formula  symmetry  system  functional  remark  result
4H-SiC  -  B–Mg defect pair (B_Si–Mg_Si), 4H polytype, charge 0, C1 symmetry, local vibrational mode: the 3rd highest of 3, mostly of atoms other than the defect's B, in a phonon gap  HSE06 at r2SCAN's lattice  its lab check passed, but had no case like this; the ground state's spin is unsure  harmonic wavenumber 673 cm-1
α-cristobalite SiO₂(101) with a single-silanol density of 4.9 nm⁻²  -  band of the Si-O stretch of OH bonded to Si (mixed with the bend of OH bonded to Si; motion of the slab's own bonds; 6 modes per cell) at the reacting site before the step O-H* + SiMe3(OEt) → O-SiMe2(OEt)* + CH4, 1.6 nm² cell  GGA-PBEsol  such values missed their lab check in r2SCAN+rVV10  harmonic wavenumber (intensity-weighted mean) 906 cm-1
polar orthorhombic HfO₂  Pca2₁  Mg–Si defect pair (Mg_Hf–Si_Hf), charge -3, C1 symmetry, local vibrational mode: the 2nd highest of 2, mainly a stretch of O-Si  r²SCAN  its lab check passed, but had no case like this; may lie within the host's longitudinal optical band  harmonic wavenumber 818 cm-1; harmonic wavenumber (³⁰Si in place of ²⁸Si at the defect's Si) 811 cm-1
cubic Y₂O₃  -  N atom occupying an O lattice site (N_O), charge +4, C1 symmetry, local vibrational mode: the 2nd highest of 3, an asymmetric O-N-O stretch  RPBE at r2SCAN's lattice  its lab check passed, but had no case like this  harmonic wavenumber 878 cm-1
Ir(111) with no preadsorbed species  -  band of the symmetric C-H stretch of CH2 bonded to two C (2 modes per cell) at the reacting site after the step Ru(EtCp)2 → C14H17Ru* + H* (Ru(EtCp)2 dissociates at a C-H bond of an ethyl's CH3), 1.0 nm² cell  rev-vdW-DF2  such values missed their lab check in r2SCAN+rVV10; the product may have lower forms  harmonic wavenumber (intensity-weighted mean) 2887 cm-1
W(110) with no preadsorbed species  -  band of the symmetric W-O stretch of O bonded to C and two W (one mode per cell) at the reacting site after the step Ru(dmbd)(CO)3 → Ru(dmbd)(CO)2* + CO* (dmbd = 2,3-dimethylbutadiene), 1.1 nm² cell  r2SCAN+rVV10  such values missed their lab check in r2SCAN+rVV10; the product may have lower forms  harmonic wavenumber 413 cm-1; harmonic wavenumber with D in place of H 415 cm-1
gallium phosphide GaP  -  Cd–N defect pair (Cd_Ga–N_P), charge -1, C3v symmetry, local vibrational mode: the highest of 2, 2-fold degenerate  HSE06 at r2SCAN's lattice  -  harmonic wavenumber (64-site cell, one k-point) 554 cm-1
zinc-blende ZnS  F-43m  Al on Zn's site next to a vacancy of Zn, charge -1, Cs symmetry, local vibrational mode: the 5th highest of 5 found about its light atoms, mostly of atoms other than the defect's Al, in a phonon gap  r²SCAN  its lab check passed, but had no case like this; the defect has a further local mode, which wasn't calculated  harmonic wavenumber 252 cm-1
hexagonal La₂O₃  P-3m1  Si atom occupying a La lattice site (Si_La), charge +1, nearly C3v symmetry, local vibrational mode: the highest of 3, 2-fold degenerate  RPBE at r2SCAN's lattice  its lab check passed, but had no case like this  harmonic wavenumber 840 cm-1
hydroxylated α-Al2O3(0001), with 15.3 bridging OH per nm²  -  band of the scissor of CH2 bonded to two C (one mode per cell) at the reacting site after the step O-H* + Ru(EtCp)2 → O-Ru(EtCp)* + EtCpH, 1.4 nm² cell  r2SCAN+rVV10  such values missed their lab check in r2SCAN+rVV10; the product may have lower forms  harmonic wavenumber 1455 cm-1
gallium nitride GaN  -  As–Be defect pair (As_N–Beᵢ), charge +2, Cs symmetry, local vibrational mode: the highest of 7  PBEsol at r2SCAN's lattice  may lie within the host's longitudinal optical band  harmonic wavenumber 751 cm-1
indium phosphide InP  -  Mg–N defect pair (Mg_In–N_P), charge -1, C3v symmetry, local vibrational mode: the 2nd highest of 4, 2-fold degenerate  HSE06 at r2SCAN's lattice  -  harmonic wavenumber (64-site cell, one k-point) 464 cm-1
bare Rh(111)  -  band of the in-plane vibration of H bonded to three Rh (the lower in wavenumber of 2 such; one mode per cell) at the reacting site after the step N2H4 → NHNH2* + H* (N2H4 dissociates at a bond to H), 1.0 nm² cell  GGA-PBEsol  such values missed their lab check in r2SCAN+rVV10; the product may have lower forms  harmonic wavenumber 792 cm-1
2H-MoS2  P63/mmc  C on S's site next to C on S's site, 2H polytype, at the measured lattice, charge 0, D3h symmetry, local vibrational mode: the highest of 5, shared by the defect's C and C  RPBE  -  harmonic wavenumber 690 cm-1
amorphous InGaZnO₄ surface with 6.9 OH groups per nm²  -  band of the antisymmetric C-H stretch of CH3 bonded to Si (the lower in wavenumber of 2 such; one mode per cell) at the reacting site after the step O-H* + O-SiMe2(NMe2)* → (O)2SiMe2* + HNMe2 (earlier: SiMe2(NMe2)2 binds at O-H and loses NMe2 as HNMe2), 1.2 nm² cell  r2SCAN+rVV10  such values missed their lab check in r2SCAN+rVV10; one small patch, and a learned potential made the glass; the product may have lower forms  harmonic wavenumber 3058 cm-1; anharmonic wavenumber (Morse estimate) 2929 cm-1; harmonic wavenumber with D in place of H 2263 cm-1
beta-Ga₂O₃  C2/m  Si–Ti defect pair (Si_Ga–Ti_Ga), charge +1, at a 4-fold site of Ga and a 6-fold site of Ga, Cs symmetry, local vibrational mode: the 3rd highest of 4  r²SCAN  its lab check passed, but had no case like this  harmonic wavenumber 859 cm-1; harmonic wavenumber (³⁰Si in place of ²⁸Si at the defect's Si) 851 cm-1
rutile SnO₂  P4₂/mnm  N–Sb defect pair (N_O–Sb_Sn), charge 0, Cs symmetry, local vibrational mode: the only one  PBEsol at r2SCAN's lattice  its lab check passed, but had no case like this  harmonic wavenumber 848 cm-1
Si(110) covered with hydrogen except at the reacting site  -  band of the bend of SiH bonded to three Si (8 modes per cell) at the reacting site after the step SnCl4(g) → SnCl3* + Cl* (at two bonded surface atoms (bare Si and bare Si)), 1.3 nm² cell  r2SCAN+rVV10  the product may have lower forms  harmonic wavenumber (intensity-weighted mean) 627 cm-1; harmonic wavenumber with D in place of H 469 cm-1
dimerized Ge(100)-(2×1) slab with one Ge–SH and one Ge–H bond per dimer (all Ge–SH on the same side of the row)  -  band of the bend of SH bonded to Ge (the higher in wavenumber of 2 such; one mode per cell) at the reacting site before the step S-H* + SiMe3(NMe2) → S-SiMe3* + HNMe2, 1.3 nm² cell  rev-vdW-DF2  -  harmonic wavenumber 710 cm-1
β-Si₃N₄(0001) functionalized with NH₂ at 6.0/nm² and NH at 6.0/nm²  -  band of the N-H stretch of weakly hydrogen-bonded NH bonded to Hf and Si (one mode per cell) at the reacting site before the step N-Hf(NH2)(NEtMe)2* + NH3 → N-Hf(NH2)2(NEtMe)* + HNEtMe (earlier: Hf(NEtMe)4 binds at N-H and loses NEtMe as HNEtMe, then NH3 replaces the grafted group's NEtMe with NH2, releasing HNEtMe), 1.5 nm² cell  rev-vdW-DF2  such values missed their lab check in r2SCAN+rVV10  harmonic wavenumber 3409 cm-1
HfZrO4  Pc  C on O's site next to Ga on Hf's site, polar orthorhombic phase, Hf and Zr in alternate (001) planes, charge +1, at a 4-fold site of O, C1 symmetry, local vibrational mode: the 2nd highest of 2, an asymmetric O-C-Zr stretch  r²SCAN  its lab check passed, but had no case like this; may lie within the host's longitudinal optical band  harmonic wavenumber 799 cm-1
hydroxylated (0001) surface of wurtzite ZnO with 5.6 bridging OH groups per nm²  -  loss peak (mostly the O-H stretch of OH bonded to three Zn) in the infrared difference spectrum (after less before, reacting groups only, field normal to the surface, 20 cm-1 line width) of the step O-H* + HfCl4 → O-HfCl3* + HCl, 1.1 nm² cell  r2SCAN+rVV10  such values missed their lab check in r2SCAN+rVV10; the slab has an unscreened polarization field; the product may have lower forms  harmonic wavenumber 3795 cm-1
magnesium oxide MgO  -  B–Sc defect pair (B_Mg–Sc_Mg), charge +2, Cs symmetry, local vibrational mode: the highest of 4  RPBE at r2SCAN's lattice  its lab check passed, but had no case like this  harmonic wavenumber 1129 cm-1
c-In₂O₃  -  Ga–Si defect pair (Ga_In–Si_In), charge +1, C1 symmetry, local vibrational mode: the 3rd highest of 4 found about its light atoms  HSE06 at r2SCAN's lattice  its lab check passed, but had no case like this  harmonic wavenumber 751 cm-1